First-principles data

SevenNet-l3i5 (machine-learned potential) gives a substitutional In impurity at the Hg site in ordered Hg0.5Zn0.5Se (R3m) (-1% (0001) biaxial strain ({111} of the parent cubic lattice), 1 out of 7 replaced) a ΔE_sub of -0.93 eV.

r2SCAN+rVV10 predicts that the (11-20) surface of PtCoO2 (R-3m) (8.4 Å film) has a vacuum work function of 4.74 eV.

HSE06 hybrid DFT predicts that CdCl2-type cadmium bromide (R-3m) has a computed E_g of 3.97 eV. In the lab, it shows a band gap of 4.47 eV.

r2SCAN meta-GGA predicts that rutile chromium dioxide (P4_2/mnm) has a N(E) within ~0.2 eV of E_F of 0.167 states/eV per atom, a spin polarisation near the Fermi level of 100 % and a largest local magnetic moment (spin contribution) of 2.242 μB.

DFT (PBE) predicts that L10 NiZn has a length of lattice vector a of 2.711 Å, a length of lattice vector c of 3.278 Å, a ρ of 8.549 g/cm3, a ⟨d_NN⟩ of 2.522 Å and a smallest interatomic separation of 2.522 Å. As measured, it has a = 2.751, c = 3.211 Å (tetragonal).

PBE+D3 predicts that the (110) surface of rock-salt NaCl (Fm-3m) (6.0 Å film) has a CBM depth below vacuum of 2.08 eV. When NaCl (rock salt, Fm-3m) is measured, the electron affinity is 0.5 eV (single crystal, from lowering of Na work function at Na colloids in NaCl, photoconductivity versus photoemission threshold).

DFT (PBE) gives K2AgP (Cmcm) a formation enthalpy of -0.36 eV atom⁻¹.

DFT (PBE) gives Hg2In3GaSe8 (C2) a hole effective mass (harmonic mean over directions) of 0.246 m₀.

DFT (PBE) predicts that GeSi2(11-20) surface (P3m1) (3.9-Å-thick slab passivated with hydrogen) has a computed lowest direct band-gap energy E_dir of 2.138 eV.

DFT (PBE) predicts that the (010) surface of monoclinic ZrO2 (P21/c) (10.4 Å film) has a valence band maximum below the vacuum level of 3.61 eV.

DFT (PBE) gives neutral P on the Ge site in chalcopyrite zinc germanium phosphide (cell size N_atoms = 32) a mean outward displacement of first-shell atoms from the defect site of -0.042 Å and a largest displacement of a host atom of 0.054 Å.

DFT (PBEsol) predicts that a substitutional Ga impurity at the Al site in manganese aluminate (MnAl2O4) (I4_1/amd) (substituted fraction x = 1/8) has a net spin magnetic moment per cell of 0.000 μB and a largest local magnetic moment (spin contribution) of 4.756 μB.

DFT (PBEsol) gives a substitutional P impurity at the O site (next to 1 Ti) in ordered Hf0.5Ti0.5O2 (P2_1/m) (substituted fraction x = 1/32) (remark: doubtful) a ΔE_sub of 6.49 eV.

MACE-MPA-0 (machine-learned potential) gives Sn3GeO8 (Cmmm) a volume of 11.8 A^3/atom.

DFT (PBEsol) gives Ge substituting for Al in Ti2AlC MAX phase (P63/mmc) (25% Ge) a N(E) within ~0.4 eV of E_F of 0.382 states/eV per atom.

PBE+D3(BJ) gives a sheet of As4P3Br3 (Cm) (1L) a cleavage energy E_cl of 0.32 J/m^2.